DFT results

crystal, method, remark, "ΔH‡ (298 K), one step, relative to separated reactants [kJ mol⁻¹]"
gas-phase reaction B(OEt)3 + NH3 → B(NH2)(OEt)2 + EtOH, ωB97M(2)//PBE0-D3(BJ), not checked against measurements; the barrier from the reactants' complex may be much higher, 104.6